TlBa$_{5}$Ge$_{2}$ in I4/mcm
functional: r2SCAN meta-GGA
square root of the Fermi-surface average of v_F²: 2.50 10⁵ m/s